Formula, Symmetry, Case, Functional, Remark, Valence band maximum below the vacuum level [eV]
Ca2PI, R-3m, (0001) surface, r2SCAN, -, 5.17
monoclinic LiMgAlSe3, Cm, (010) slab, r2SCAN, -, 6.33
Ga2Te3, Cc, (010) surface, r2SCAN, -, 5.12
tetragonal In2SnS, I-42d, (110) slab, r2SCAN+rVV10, -, 4.77
tetragonal K2ZnF4, I4/mmm, (001) slab, r2SCAN+rVV10, -, 5.52
calcium ferrite-type CaAl2O4, -, (100) slab, r2SCAN+rVV10, -, 3.38
orthorhombic ordered Ga0.75Al0.25N, Pmn21, (010) slab, r2SCAN, -, 5.91
orthorhombic MgSeO4, Cmcm, (112) slab, r2SCAN+U+rVV10, -, 8.11
orthorhombic PbTb2Te4, Pnma, (100) slab, r2SCAN+rVV10, 4f levels left out, 4.96
tetragonal KLaS4, P4/nbm, (001) slab, r2SCAN+rVV10, -, 1.88
monoclinic InSbS4, P2/m, (001) slab, r2SCAN+rVV10, -, 6.61
CeHf7O16, P-1, (11-3) surface, r2SCAN, -, 6.72
BaPd(SeO3)2, C2/c, (100) surface, r2SCAN, -, 5.53
brownmillerite Sr2In2O5, -, (010) slab, r2SCAN+rVV10, -, 5.75
orthorhombic KCu2TaSe4, Ama2, (010) slab, r2SCAN, -, 4.56
Sb3AsTe6, P21/m, (10-2) surface, r2SCAN+rVV10, -, 4.74